First-principles data

When a neutral Mg monovacancy in MgPtSi [Pnma, No. 62] (Mg-rich) is calculated with r2SCAN, the energy of formation is 1.33 eV.

We ran the study of doping limits (r2SCAN, against HSE06's band edges) on pyrochlore Sc2Si2O7 [Fd-3m] and found that its E_CBM − E_pin for n-type doping is 1.049 eV and its E_pin(p-type) − E_VBM is 1.21 eV.